silicon(111)–VNi₂ interface by DFT-r2SCAN -> interface energy -0.27 J m⁻²
Cmcm SnSe(010) on F-43m TiPtGe(100) by r2SCAN+rVV10 with HSE06 band edges -> valence-band offset (film minus the substrate) -0.04 eV, conduction-band offset (film minus the substrate) -1.05 eV
rhombohedral germanium telluride (11-20) covered by TiRu(110) by r2SCAN+rVV10 -> shortest interfacial contact distance 2.51 Å, interface dipole barrier 0.17 eV
AlGaAs₂(100) [zincblende (110)]/aluminum arsenide (110) heterointerface by DFT-HSE06 (remark: not checked against measurements) -> valence-band offset (film minus the substrate) 0.27 eV, conduction-band offset (film minus the substrate) 0.06 eV
AlInAs2 in P-4m2 by DFT-HSE06 -> calculated band gap with SOC 1.42 eV
N-terminated antiperovskite-structured Ti₃AlN(001)/silver(111) interface by r2SCAN+rVV10 -> work of separation (WoS) 1.88 J m⁻², W_adh (upper limit 2 × metal surface energy) 1.88 J m⁻², θ_c 59 degrees, separation between the metal and substrate slabs 2.42 Å
dititanium oxide (0001) on a GST(0001) substrate by r2SCAN+rVV10 with HSE06 band edges (remark: this method failed a lab check: a barrier's change between two metals on one substrate) -> n-type SBH -0.13 eV, p-type SBH 0.47 eV
I41/a SrAu2O4(110) on I-42d ZnSnP2(110) by r2SCAN+rVV10 -> work of interfacial separation 1.94 J m⁻², shortest interfacial contact distance 1.54 Å